alpha-quartz SiO2 (P3221), Al on Si's site next to C on Si's site, charge 0, C1 symmetry by PBEsol at r²SCAN's lattice → minimum C-O bond distance at the defect site 1.248 Å
bare Ru(0001) slab, C atom (in C9H10O3Ru; bonded to O and Ru, and to 3 Ru of the surface) of reacted tricarbonyl(2,3-dimethylbutadiene)ruthenium (split into C8H10O2Ru (on Ru) and CO (on Ru)), surface coverage 0.99 nm⁻² by r²SCAN+rVV10 (remark: other products may be lower) → bonded C–O distance 1.26 Å, bonded C–Ru distance 2.05 Å, shortest adsorbate–surface C–Ru distance 2.11 Å, longest C–Ru bond length to the surface 2.36 Å, height relative to the topmost heavy atom of the surface before adsorption 1.5 Å